Task: estimate the DFT-r2SCAN result for the 10 O atoms (those within 4 Å of the defect) at an O vacancy (charge 0; the missing O was bonded to 2 Ga and 1 Zn; nearest metals Ga at 1.5 Å, Ga at 1.6 Å, Zn at 1.9 Å, Zn at 3.1 Å and Ga at 3.7 Å) in low-density non-crystalline InGaZnO4 (mass density 5.24 g/cm³) (remark: not checked against measurements; a learned potential made the glass).
Answer: mean initial-state O 1s core-level shift (CLS) in binding energy vs. the same atoms without the defect 0.10 eV